{"formula": "AsHBr⁻(g) → AsBr(g) + H⁻(g)", "xc": "ωB97M-V//ωB97X-D3(BJ)", "remark": "not checked against measurements", "dissociation energy D_0 [eV]": 3.59}
{"formula": "breakup of the free negative ion Pb(OH)⁻ into OH and a singly charged lead anion", "xc": "ωB97M-V//ωB97X-D3(BJ)", "remark": "not checked against measurements", "dissociation energy D_0 [eV]": 3.14}